| Crystal | Symmetry | System | Functional | Remark | Result |
|---|---|---|---|---|---|
| ZrN | Fm-3m | Ru randomly substituted for Zr, 6% of Zr sites, equivalent to 2.9 per 100 total lattice sites | PBEsol | - | Fermi-level DOS per atom 0.33 states/(eV atom) |
| TaN | P-62m | Si diffusion via vacancies, replacing tantalum, with a tantalum-site vacancy as its partner | PBEsol on r²SCAN geometries | the same calculation in r2SCAN missed its lab check; may not be converged with the cell's size | activation energy for diffusion with a frozen-in vacancy concentration 3.85 eV |
| zinc-blende GaP | F-43m | Bi on Ga's site | HSE06 | spin-orbit coupling matters here, and is left out | (2+/1+) charge transition level above the VBM 0.51 eV; (2+/1+) charge transition level below the CBM 1.75 eV; (1+/0) charge transition level above the VBM 1.03 eV; donor ionization energy (1+/0) 1.23 eV |
| amorphous SiO2 terminated with 2.1 OSiMe3 and 2.1 OH per nm² | - | surface C atom (bonded to 3 H, and to O of the adsorbate; 0.1 Å above the adsorbate-free surface's top heavy atom) beside reacted atomic O (turned into CH3O (with CH3 from the slab, on Si)), adsorbed at a surface density of 0.69 × 10¹⁴ per cm² | r²SCAN ΔSCF on r²SCAN+rVV10 geometries | its lab check passed, but had no case like this; one small patch, and a learned potential made the glass; the surface is metastable, as it has a lower form; other products may be lower | EB(C 1s) (adsorbate-free surface E_vac = 0, calibrated to one experimental line) 291.28 eV |
| hydroxylated α-Al2O3(0001) slab bearing 15.3 bridging OH per square nanometer of surface | - | those unreacted O-H bonds that were held in place (16 per cell) around the step O-SiMe3* + AlMe3 → O-AlMe2* + SiMe4 (earlier: SiMe3(NMe2) binds at O-H and loses NMe2 as HNMe2), 1.4 nm² surface cell | finite-field PBEsol | not checked against measurements; the product may have lower forms; each bond is taken as a local mode | total IR absorption intensity of these bonds' stretches in the step's product state (E-field along the surface normal) 81 km/mol |
| amorphous In-Ga oxide (In:Ga = 1:2) | - | O atom (bonded to 1 In and 2 Ga; 2.60 Å from the defect) at interstitial H (charge -1; as a hydroxyl; nearest metals Ga at 2.5 Å, In at 2.7 Å, Ga at 2.8 Å, Ga at 3.0 Å and In at 3.1 Å) | LAK on r²SCAN geometries | such values missed their lab check; a learned potential made the glass; metals trap two of the electrons, and in HSE06 such forms are almost never as stable as charge +1 | electric quadrupole coupling constant C_Q of the O-17 nucleus 6.20 MHz |
| Si | - | C–C defect pair (C_Si–C_Si), spin magnetic moments of 1 and 0 μB in charge states -1 and -2, respectively | r2SCAN | the pair isn't bound at some charges; this method missed its lab check | (1-/2-) charge transition level above the VBM 0.74 eV; (1-/2-) charge transition level below the CBM 0.04 eV |
| amorphous HfO2 with 6.7 OH per nm² | - | band of the bend of OH bonded to two Hf (the highest in wavenumber of 4 such; one mode per cell) at the reacting site before the step O-H* + HfCl4 → O-HfCl3* + HCl, 1.2 nm² cell | PBEsol | such values missed their lab check in r2SCAN+rVV10; one small patch, and a learned potential made the glass | harmonic frequency ω 941 cm^-1 |
| GaN | - | Ca–F defect pair (Ca_Ga–F_i), charge -1, spin 1/2, about C1 symmetry, nucleus: Ga with 4 N at 1.89 to 1.94 Å, 1.89 Å from the atom with the most spin | PBEsol on HSE06 geometries | the isotropic part lacks core polarization | A_iso(⁶⁹Ga) -87.9 MHz; anisotropic part (A∥ − a_iso)/2 of the ⁶⁹Ga hyperfine interaction 5.07 MHz |
| otherwise H-covered Si(110) | - | reaction F* + H* → HF(g) (recombinative desorption) at two top atoms that face each other across a trough (Ge-F and Ge-H), 1.25 nm² cell | rev-vdW-DF2//r²SCAN+rVV10 | not checked against measurements | reaction energy ΔEr to the isolated products 1.98 eV; ΔEr to the adsorbed product state, prior to desorption 1.76 eV; E_des of the gaseous product 0.22 eV |
| Al migration along the fcc Rh Σ11 (113)[1-10] symmetric tilt GB | - | - | PBEsol | the same calculation in r2SCAN missed its lab check | Q along [1-10] (formation + migration) 2.59 eV; Q along [33-2] (formation + migration) 3.45 eV; activation energy in the easiest direction minus the bulk value -1.22 eV; ΔQ + E_seg for the direction of lowest activation energy, with ΔQ = Qgb − Q_bulk -1.35 eV |
| clean W(110) | - | one impact of a neutral 50 eV Ar atom, incidence angle 55° from the surface normal, impact parameters 1.28 and 1.59 Å to two top-layer W atoms, slab at 0 K, depth measured from the topmost host atom, positive inward | r²SCAN molecular dynamics | one trajectory, not a mean | kinetic energy of the impinging particle at a simulation time of 0.8 fs 50.02 eV; kinetic energy of the impinging particle at a simulation time of 5 fs 50.00 eV; kinetic energy of the impinging particle at a simulation time of 9.2 fs 49.97 eV; kinetic energy of the impinging particle at a simulation time of 13.4 fs 49.85 eV; kinetic energy of the impinging particle at a simulation time of 17.6 fs 49.54 eV; kinetic energy of the impinging particle at a simulation time of 21.8 fs 48.97 eV |